Simulation summary

formula; case; theory; remark; formation energy at the VBM for charge state +3 [eV]
monoclinic zirconia; chlorine in an interstitial position (Cl_i), best-case growth conditions for incorporation, μ_Cl = -1.2 eV with the elemental standard state as zero; r²SCAN with HSE06 band edges; "a lower state may be missing; an unsure finite-size correction; not checked against measurements"; 0.90